PbMgSnTe3 (space group No. 44) was studied in LDA (remark: doubtful: it includes the strain energy of another functional's geometry), where its formation energy per atom equals -0.47 eV atom⁻¹.
Within PBEsol, CsAuMgTe2 (space group No. 67) is found to have a formation energy per atom of -0.73 eV atom⁻¹.
zirconium monosulfide (space group No. 63) was studied in MACE-MPA-0 (machine-learned potential), where its formation energy per atom equals -1.58 eV atom⁻¹.
Within r²SCAN, beta-digallium triselenide is found to have a formation energy per atom of -0.70 eV atom⁻¹. In experiments on Ga2Se3 (phase not stated), the formation enthalpy is -406 kJ/mol, or -0.8416 eV/atom.
Ca4TeSI2 (space group No. 10) was studied in PBEsol, where its formation energy per atom equals -1.57 eV atom⁻¹.
Pt2NiCuAl2 (space group R3m) was studied in PBEsol, where its formation energy per atom equals -0.35 eV atom⁻¹.
TiMoCN (space group No. 119) was studied in PBEsol, where its formation energy per atom equals -0.82 eV atom⁻¹.
TiCu4Al3 (space group No. 123) was studied in r²SCAN, where its formation energy per atom equals -0.27 eV atom⁻¹.
MgIn3O (space group No. 221) was studied in LDA, where its formation energy per atom equals -0.31 eV atom⁻¹.
SrCaAg2 (space group No. 225) was studied in HSE06, where its formation energy per atom equals -0.23 eV atom⁻¹.
Within r²SCAN, FePb2 (space group No. 69) (remark: doubtful: the cell isn't fully relaxed) is found to have a formation energy per atom of 0.30 eV atom⁻¹.
LaFeGe (space group No. 109) was studied in optB86b-vdW (remark: not the ground state; doubtful: it includes the strain energy of another functional's geometry), where its formation energy per atom equals -0.37 eV atom⁻¹.